According to HSE06 on r2SCAN geometries, InP (F-43m) with N on 6.25% of the P sites (1.2×10²¹ cm⁻³) (periodic array of neutral dopants, at the undoped r2SCAN+rVV10 lattice, no spin-orbit coupling) (remark: not checked against measurements) has an rms electron–impurity matrix element times supercell volume at momentum transfer 1.07 Å⁻¹, 0.81 eV from the band edge of 130 eV Å³.